Crystal & Symmetry & Case & Theory & Remark & Principal ¹¹⁹Sn hyperfine value (smallest in size) [MHz] & Principal ¹¹⁹Sn hyperfine value (middle in size) [MHz] & Principal ¹¹⁹Sn hyperfine value (largest in size) [MHz] \\
\hline
rutile SnO2 & P42/mnm & Ca on Sn's site, charge -1, spin 1/2, about Cs symmetry, nucleus: Sn with 6 O at 1.99 to 2.12 Å, 2.12 Å from the atom with the most spin & HSE06 & the isotropic part lacks core polarization & 131 & 135 & 148 \\